Simulation summary

crystal & symmetry & system & method & remark & result & experiment \\
\hline
triclinic hafnium(IV) chloride & P$\bar{1}$ & neutral vacancy on the chlorine sublattice (2-fold site), 30-atom simulation cell & r2SCAN+rVV10 & - & total magnetization of the cell 1 μ_B; largest atomic spin magnetic moment 0.306 μ_B & - \\
orthorhombic TaVP$_2$(100) slab & Imm2 & 4.8 Å thick film & PBEsol & - & vacuum work function 4.69 eV & - \\
ScZr2C3 & I4/mmm & - & LDA & - & density of states within about 0.4 eV of the Fermi energy 0.325 states/eV per atom & - \\
orthorhombic WMoO$_6$ & Pmc2$_1$ & ultrathin sheet, 2L & HSE06@PBE & doubtful & valence band maximum below the vacuum level 9.88 eV & - \\
hexagonal lanthanum(III) oxide(0001) slab & P$\bar{3}$m1 & 6.0 Å thick film & PBEsol & - & valence band maximum below the vacuum level 5.63 eV & - \\
rhombohedral InAlO$_3$ & R3c & - & LDA & - & hole conductivity effective mass (directional harmonic mean) 2.764 m_e & - \\
monoclinic aluminium tantalate(001) slab & P2/c & 4.9 Å thick film & PBE & - & average nearest-neighbor distance 1.841 Å; film thickness measured between the outermost atomic centers 4.074 Å; shortest interatomic contact 1.823 Å & - \\
Ga5PAs2Sb2 & Imm2 & (100) surface, 6.3 Å film & r²SCAN & - & valence band maximum below the vacuum level 5.15 eV & - \\
germanium-IV & - & - & GFN1-xTB (tight binding) & - & density of states within about 0.4 eV of the Fermi energy 0.204 states/eV per atom & - \\
monoclinic carborundum & Cm & antimony incorporated on the silicon sublattice (site 6 of 6), 1 out of 12 & LDA & - & calculated widest gap in the density of states around E$_F$ 0.472 eV; calculated energy of the lowest unoccupied state relative to the highest occupied state 0.000 eV & undoped SiC (2H, P63mc): band gap = 3.33 eV \\
monoclinic magnesium metagermanate(001) slab & C2/m & 5.9 Å thick film & LDA & - & E$_{vac}$ − E$_{CBM}$ 4.87 eV & - \\
orthorhombic Ti$_2$CN & Pmmm & zirconium incorporated on the titanium sublattice (next to 6 N), 8.33% Zr substitution & PBEsol & - & density of states within about 0.4 eV of the Fermi energy 0.311 states/eV per atom & - \\
trigonal InGaNAs(11$\bar{2}$0) slab & P3m1 & 3.7 Å thick film & PBE & - & E$_{vac}$ − E$_{CBM}$ 3.82 eV & - \\
TiSnS4 & Imma & (110) surface, 10.0 Å film & PBE & - & E$_{vac}$ − E$_{CBM}$ 5.31 eV & - \\
copper & - & (111)-oriented film, approximately 10 Å thick, with In on the outermost Cu sites & PBEsol & - & vacuum work function 3.27 eV & - \\
diamond cubic elemental silicon(001) slab & - & 8.2 Å thick hydrogen-passivated film & PBEsol & - & E$_{vac}$ − E$_{CBM}$ 3.75 eV & - \\
hexagonal Ge$_3$C(11$\bar{2}$0) slab & P$\bar{6}$m2 & 3.6 Å thick film & LDA & - & density of states within about 0.2 eV of the Fermi energy 0.284 states/eV per atom & - \\
monoclinic SnGeSb$_2$Te$_5$ & Cm & bromine incorporated on the tellurium sublattice (site 2 of 5), 1 out of 20 & LDA & doubtful: it includes the strain energy of another functional's geometry & substitution energy E$_{sub}$ -1.01 eV & - \\
CoAl2 & I4/mmm & (001) surface, 16.6 Å film & EAM (force field) & - & surface energy γ 1.16 J/m² & - \\
tetragonal Sc$_4$InN$_5$(001) slab & I4/m & 6.8 Å thick film & LDA & - & valence band maximum below the vacuum level 4.30 eV & - \\
Pb6SSe3Te2 & P3m1 & neutral S vacancy, 48-atom cell, from the pure elements & r²SCAN & doubtful & energy of formation 2.46 eV & - \\
monoclinic In$_2$GaAlP$_3$As & Cm & - & SevenNet-l3i5 (machine-learned potential) & - & enthalpy of mixing ΔH$_{mix}$ from the R3m end members Ga$_3$AlP$_3$As and In$_3$AlP$_3$As 13.31 meV per atom & - \\
monoclinic W$_2$Mo$_2$S$_5$Te$_3$ & Cm & - & PET-OMat-S+D3(BJ) (machine-learned potential) & - & average volume per atom 20.9 Å³ per atom & - \\
ReW$_2$NbS$_8$ & No. 25 & - & vdW-DF-C09 & - & density of states within about 0.4 eV of the Fermi energy 0.338 states/eV per atom & - \\